Relaxed structures from a DFT study of a Ge vacancy near the interface of pseudomorphic Ge on Si(001)

They can include metastable forms and reference structures, such as a clean host or a free molecule. Learned potentials proposed many of the starting structures, and made any amorphous part.

A periodic cell (Ge239Si240, charge -1, net moment 1 μB), relaxed in HSE06:
479
Lattice="12.174 12.174 0 -12.174 12.174 0 0 0 33.8162" pbc="T T T"
Ge -0.609 1.829 0.705
Ge 3.041 3.047 0.697
Ge -1.821 5.475 0.71
Ge 1.816 6.707 0.693
Ge -6.699 7.9 0.693
Ge 5.48 7.927 0.694
Ge -3.035 9.12 0.693
Ge 9.13 9.128 0.712
Ge 0.602 10.352 0.711
Ge -7.915 11.563 0.698
Ge 4.257 11.57 0.714
Ge -4.26 12.78 0.697
Ge 7.912 12.782 0.714
Ge -0.61 13.998 0.705
Ge 3.043 15.218 0.714
Ge -5.477 16.438 0.698
Ge 6.698 16.43 0.714
Ge -1.827 17.658 0.707
Ge 1.825 18.873 0.712
Ge 0.608 22.517 0.707
Ge 2.423 4.882 2.15
Ge -3.642 10.945 2.15
Ge 0 0 2.165
Ge -1.206 3.651 2.182
Ge 6.094 6.104 2.15
Ge -2.432 7.302 2.175
Ge 1.213 8.525 2.175
Ge -7.313 9.723 2.15
Ge 4.87 9.742 2.175
Ge 8.524 10.955 2.179
Ge -0.013 12.175 2.182
Ge -8.516 13.395 2.158
Ge 3.646 13.394 2.186
Ge -4.877 14.606 2.158
Ge 7.309 14.607 2.186
Ge -1.219 15.827 2.165
Ge 2.431 17.046 2.179
Ge 6.085 18.258 2.175
Ge -2.437 19.477 2.185
Ge 1.218 20.698 2.185
Ge -3.031 3.041 3.645
Ge 0.627 4.263 3.642
Ge 4.253 5.513 3.584
Ge -4.261 6.691 3.634
Ge -0.61 7.913 3.642
Ge -9.124 9.141 3.642
Ge 3.042 9.136 3.634
Ge -5.472 10.314 3.584
Ge 6.698 10.343 3.641
Ge -1.846 11.564 3.642
Ge 10.355 11.566 3.636
Ge -10.344 12.786 3.616
Ge 1.812 12.786 3.645
Ge -6.696 14 3.626
Ge 5.478 14 3.648
Ge -3.049 15.214 3.616
Ge 0.6 16.435 3.636
Ge 4.257 17.658 3.641
Ge -4.269 18.86 3.642
Ge -0.609 20.087 3.649
Ge -6.074 12.128 5.032
Ge -7.319 15.873 5.032
Ge 1.254 2.43 5.096
Ge -3.653 4.869 5.101
Ge 0.008 6.087 5.105
Ge 3.657 7.309 5.091
Ge -4.876 8.518 5.091
Ge 7.311 8.517 5.106
Ge -1.227 9.739 5.105
Ge -9.719 10.985 5.095
Ge 2.434 10.958 5.101
Ge 6.1 12.172 5.106
Ge -2.473 13.397 5.096
Ge 9.769 13.391 5.108
Ge 1.186 14.609 5.108
Ge 4.855 15.829 5.106
Ge -3.674 17.016 5.095
Ge -0.022 18.248 5.109
Ge 3.644 19.484 5.106
Ge -1.197 21.927 5.109
Ge -7.88 11.619 6.546
Ge -4.324 12.802 6.547
Ge -9.069 15.198 6.547
Ge -5.512 16.382 6.546
Ge -0.565 1.836 6.567
Ge -1.828 5.486 6.564
Ge 1.847 6.677 6.567
Ge -6.706 7.939 6.567
Ge 5.487 7.888 6.567
Ge -3.066 9.15 6.567
Ge 0.609 10.341 6.564
Ge 4.269 11.556 6.564
Ge 7.935 12.79 6.563
Ge -0.654 13.991 6.567
Ge 3.02 15.211 6.563
Ge 6.686 16.445 6.564
Ge -1.862 17.629 6.566
Ge 1.807 18.867 6.562
Ge -3.026 21.308 6.562
Ge 0.643 22.546 6.566
Ge -1.199 3.663 8.023
Ge 2.484 4.843 8.018
Ge -2.455 7.316 8.02
Ge 1.236 8.51 8.02
Ge 4.91 9.731 8.021
Ge -7.29 9.79 8.018
Ge -3.703 10.984 8.018
Ge 8.614 10.986 8.024
Ge -11.958 12.25 8.036
Ge -0.02 12.164 8.023
Ge 3.646 13.383 8.021
Ge -8.008 13.563 8.026
Ge -5.385 14.438 8.025
Ge 7.309 14.618 8.021
Ge -1.435 15.751 8.036
Ge 2.341 17.015 8.024
Ge -6.103 18.211 8.018
Ge 6.045 18.27 8.021
Ge -2.444 19.47 8.024
Ge 1.225 20.705 8.024
Ge -3.041 3.078 9.477
Ge 0.642 4.255 9.475
Ge 4.337 5.26 9.528
Ge -4.31 6.767 9.484
Ge -0.61 7.913 9.478
Ge 3.091 9.06 9.484
Ge -9.118 9.158 9.474
Ge 6.757 10.358 9.474
Ge -5.556 10.566 9.528
Ge -1.861 11.572 9.475
Ge 10.485 11.622 9.469
Ge 1.822 12.749 9.478
Ge -10.016 12.895 9.464
Ge 5.477 14 9.476
Ge -3.377 15.105 9.464
Ge 0.47 16.378 9.469
Ge 4.198 17.643 9.475
Ge -4.275 18.843 9.474
Ge -0.609 20.087 9.474
Ge -6.239 12.616 10.838
Ge -7.154 15.386 10.838
Ge 1.309 2.452 10.947
Ge -3.671 4.918 10.932
Ge 0.012 6.082 10.931
Ge 3.701 7.182 10.921
Ge 7.318 8.511 10.932
Ge -4.92 8.645 10.921
Ge -1.231 9.745 10.931
Ge 2.451 10.909 10.932
Ge -9.661 11.001 10.947
Ge 6.104 12.174 10.932
Ge -2.528 13.375 10.947
Ge 9.773 13.419 10.931
Ge 1.182 14.582 10.931
Ge 4.851 15.827 10.932
Ge -3.732 17 10.947
Ge -0.031 18.242 10.933
Ge 3.638 19.49 10.932
Ge -1.187 21.932 10.933
Ge -0.557 1.832 12.378
Ge -1.825 5.487 12.391
Ge 1.846 6.68 12.395
Ge -6.705 7.936 12.394
Ge 5.486 7.891 12.394
Ge -3.065 9.147 12.395
Ge 0.606 10.34 12.391
Ge -7.829 11.608 12.404
Ge 4.27 11.556 12.39
Ge -4.36 12.765 12.402
Ge 7.937 12.788 12.386
Ge -0.662 13.994 12.378
Ge -9.033 15.236 12.402
Ge 3.018 15.213 12.386
Ge -5.563 16.393 12.404
Ge 6.685 16.445 12.39
Ge -1.867 17.622 12.378
Ge 1.809 18.864 12.386
Ge -3.028 21.31 12.386
Ge 0.648 22.552 12.378
Ge -1.197 3.654 13.842
Ge -6.09 6.102 13.85
Ge -2.441 7.314 13.849
Ge 1.222 8.513 13.849
Ge 4.871 9.725 13.85
Ge -0.022 12.173 13.842
Ge 3.645 13.387 13.845
Ge 7.31 14.614 13.845
Ge -2.442 19.467 13.841
Ge 1.223 20.708 13.841
Ge 2.46 4.862 13.864
Ge -7.298 9.759 13.866
Ge -3.679 10.964 13.864
Ge 8.526 10.956 13.852
Ge -12.162 12.181 13.859
Ge -8.54 13.386 13.88
Ge -4.853 14.615 13.88
Ge -1.231 15.82 13.859
Ge 2.429 17.045 13.852
Ge -6.095 18.242 13.866
Ge -3.031 3.044 15.303
Ge 0.621 4.262 15.315
Ge 4.26 5.489 15.341
Ge -4.261 6.698 15.316
Ge -0.61 7.913 15.311
Ge -9.13 9.137 15.314
Ge 3.042 9.129 15.316
Ge -5.479 10.338 15.341
Ge 6.697 10.342 15.31
Ge -1.84 11.565 15.315
Ge 10.352 11.566 15.312
Ge -10.352 12.783 15.342
Ge 1.812 12.783 15.303
Ge -6.697 14 15.321
Ge 5.477 14 15.303
Ge -3.041 15.217 15.342
Ge 0.602 16.435 15.312
Ge 4.258 17.659 15.31
Ge -4.263 18.864 15.314
Ge -0.61 20.087 15.297
Ge 1.211 2.44 16.794
Ge -3.647 4.867 16.774
Ge 0.001 6.087 16.779
Ge 3.649 7.313 16.796
Ge -4.868 8.514 16.796
Ge 7.305 8.518 16.78
Ge -1.22 9.74 16.779
Ge -9.744 10.951 16.793
Ge 2.428 10.96 16.774
Ge -6.09 12.178 16.791
Ge 6.084 12.173 16.772
Ge -2.43 13.387 16.794
Ge 9.74 13.392 16.777
Ge 1.215 14.609 16.777
Ge -7.303 15.823 16.791
Ge 4.871 15.828 16.772
Ge -3.649 17.05 16.793
Ge -0.001 18.266 16.775
Ge 3.649 19.483 16.78
Ge -1.218 21.909 16.775
Si -0.614 1.828 18.193
Si 3.042 3.047 18.195
Si -1.825 5.479 18.187
Si 1.821 6.699 18.193
Si -6.699 7.909 18.192
Si 5.48 7.918 18.192
Si -3.04 9.128 18.193
Si 9.131 9.131 18.185
Si 0.606 10.348 18.186
Si -7.914 11.563 18.194
Si 4.257 11.567 18.18
Si -4.261 12.78 18.195
Si 7.911 12.783 18.18
Si -0.605 13.999 18.193
Si 3.044 15.218 18.18
Si -5.479 16.438 18.194
Si 6.698 16.434 18.18
Si -1.822 17.659 18.191
Si 1.824 18.87 18.185
Si 0.603 22.516 18.191
Si -1.222 3.654 19.544
Si 2.432 4.872 19.545
Si 6.087 6.09 19.545
Si -2.433 7.302 19.544
Si 1.214 8.525 19.544
Si -7.306 9.737 19.545
Si 4.869 9.745 19.54
Si -3.651 10.955 19.545
Si 8.521 10.958 19.537
Si 0.002 12.173 19.544
Si 12.17 12.172 19.541
Si -8.525 13.391 19.544
Si 3.652 13.393 19.536
Si -4.868 14.61 19.544
Si 7.303 14.608 19.536
Si -1.215 15.829 19.541
Si 2.434 17.043 19.537
Si 6.086 18.256 19.54
Si -2.434 19.482 19.544
Si 1.214 20.692 19.544
Si 0.606 4.262 20.902
Si 4.26 5.481 20.902
Si -4.263 6.695 20.9
Si -0.61 7.913 20.904
Si 3.043 9.132 20.9
Si -5.479 10.346 20.902
Si 6.696 10.351 20.898
Si -1.825 11.565 20.902
Si 10.345 11.566 20.9
Si -10.351 12.782 20.901
Si 1.829 12.782 20.9
Si -6.697 14 20.901
Si 5.477 14 20.896
Si -3.042 15.219 20.901
Si 9.126 15.219 20.9
Si 0.61 16.435 20.9
Si 4.259 17.65 20.898
Si -4.26 18.872 20.901
Si -0.61 20.087 20.904
Si 3.041 21.303 20.901
Si 1.215 2.435 22.258
Si -3.655 4.87 22.259
Si -0.001 6.087 22.26
Si 3.652 7.307 22.259
Si -4.871 8.52 22.259
Si 7.304 8.525 22.257
Si -1.218 9.739 22.26
Si -9.741 10.956 22.258
Si 2.436 10.957 22.259
Si -6.088 12.174 22.258
Si 6.087 12.176 22.256
Si -2.434 13.392 22.258
Si 9.737 13.393 22.257
Si 1.218 14.608 22.257
Si -7.305 15.827 22.258
Si 4.868 15.825 22.256
Si -3.652 17.045 22.258
Si 0 18.26 22.259
Si 3.651 19.476 22.257
Si -1.219 21.915 22.259
Si -0.611 1.827 23.616
Si 3.042 3.044 23.615
Si -1.828 5.479 23.616
Si 1.826 6.696 23.617
Si -6.698 7.912 23.616
Si 5.479 7.915 23.616
Si -3.045 9.13 23.617
Si 9.129 9.132 23.616
Si 0.609 10.348 23.616
Si -7.915 11.565 23.615
Si 4.262 11.566 23.615
Si -4.261 12.783 23.615
Si 7.912 12.784 23.615
Si -0.608 14 23.616
Si 3.043 15.217 23.615
Si -5.478 16.435 23.615
Si 6.693 16.435 23.615
Si -1.826 17.652 23.617
Si 1.826 18.869 23.616
Si 0.607 22.523 23.617
Si -0.001 0.001 24.974
Si -1.219 3.653 24.973
Si 2.435 4.87 24.973
Si 6.088 6.088 24.973
Si -2.436 7.304 24.974
Si 1.217 8.522 24.974
Si -7.307 9.739 24.973
Si 4.87 9.74 24.974
Si -3.654 10.957 24.973
Si 8.521 10.958 24.973
Si 0 12.174 24.973
Si -8.523 13.392 24.973
Si 3.652 13.391 24.973
Si -4.87 14.609 24.973
Si 7.303 14.61 24.973
Si -1.218 15.826 24.974
Si 2.434 17.043 24.973
Si 6.085 18.26 24.974
Si -2.435 19.479 24.973
Si 1.216 20.696 24.973
Si -3.045 3.045 26.33
Si 0.608 4.261 26.331
Si 4.261 5.479 26.33
Si -4.263 6.695 26.33
Si -0.61 7.913 26.33
Si -9.132 9.13 26.332
Si 3.044 9.131 26.331
Si -5.481 10.348 26.33
Si 6.696 10.349 26.332
Si -1.827 11.566 26.331
Si 10.347 11.567 26.331
Si -10.349 12.783 26.331
Si 1.826 12.782 26.33
Si -6.696 14 26.331
Si 5.477 14 26.331
Si -3.044 15.217 26.331
Si 0.608 16.434 26.331
Si 4.259 17.651 26.331
Si -4.261 18.871 26.332
Si -0.609 20.087 26.331
Si 1.216 2.435 27.689
Si -3.654 4.87 27.688
Si -0.001 6.087 27.688
Si 3.653 7.305 27.687
Si -4.872 8.522 27.687
Si 7.304 8.523 27.689
Si -1.218 9.739 27.688
Si -9.741 10.957 27.689
Si 2.435 10.957 27.688
Si -6.088 12.174 27.689
Si 6.087 12.175 27.689
Si -2.435 13.392 27.689
Si 9.738 13.393 27.688
Si 1.217 14.608 27.688
Si -7.305 15.827 27.689
Si 4.868 15.826 27.689
Si -3.652 17.044 27.689
Si 0 18.261 27.688
Si 3.651 19.477 27.689
Si -1.219 21.914 27.688
Si -0.611 1.826 29.046
Si 3.043 3.044 29.046
Si -1.828 5.478 29.044
Si 1.827 6.696 29.043
Si -6.697 7.911 29.046
Si 5.478 7.916 29.046
Si -3.046 9.13 29.043
Si 9.13 9.133 29.047
Si 0.608 10.349 29.044
Si -7.914 11.565 29.046
Si 4.261 11.567 29.046
Si -4.262 12.783 29.046
Si 7.913 12.785 29.046
Si -0.608 14.001 29.046
Si 3.042 15.215 29.046
Si -5.479 16.436 29.046
Si 6.694 16.434 29.046
Si -1.826 17.653 29.046
Si 1.825 18.868 29.047
Si 0.607 22.522 29.046
Si -1.22 3.652 30.404
Si 2.434 4.871 30.402
Si 6.087 6.09 30.403
Si -2.438 7.304 30.4
Si 1.219 8.523 30.4
Si -7.306 9.737 30.403
Si 4.869 9.742 30.405
Si -3.653 10.956 30.402
Si 8.522 10.96 30.404
Si 0.001 12.174 30.404
Si 12.171 12.173 30.404
Si -8.523 13.391 30.404
Si 3.652 13.391 30.406
Si -4.87 14.61 30.404
Si 7.303 14.61 30.406
Si -1.216 15.827 30.404
Si 2.433 17.04 30.404
Si 6.086 18.258 30.405
Si -2.434 19.48 30.403
Si 1.216 20.695 30.403
Si -3.045 3.043 31.765
Si 0.607 4.262 31.76
Si 4.259 5.482 31.759
Si -4.26 6.691 31.762
Si -0.61 7.913 31.753
Si 3.041 9.136 31.762
Si -5.478 10.345 31.759
Si 6.696 10.355 31.762
Si -1.826 11.565 31.76
Si 10.347 11.565 31.767
Si -10.351 12.781 31.761
Si 1.826 12.783 31.765
Si -6.696 14 31.761
Si 5.478 14 31.766
Si -3.042 15.22 31.761
Si 0.609 16.436 31.767
Si 4.259 17.646 31.762
Si -4.261 18.873 31.761
Si -0.609 20.087 31.763
Si 3.042 21.301 31.761
Si 1.215 2.436 33.112
Si -3.651 4.867 33.122
Si -0.006 6.09 33.108
Si 3.651 7.31 33.112
Si -4.869 8.517 33.112
Si 7.308 8.53 33.111
Si -1.213 9.737 33.108
Si -9.742 10.953 33.113
Si 2.432 10.959 33.122
Si -6.087 12.17 33.111
Si 6.085 12.177 33.123
Si -2.434 13.391 33.112
Si 9.736 13.392 33.12
Si 1.219 14.608 33.12
Si -7.305 15.83 33.111
Si 4.87 15.824 33.123
Si -3.651 17.047 33.113
Si 0 18.264 33.12
Si 3.647 19.471 33.111
Si -1.219 21.911 33.12
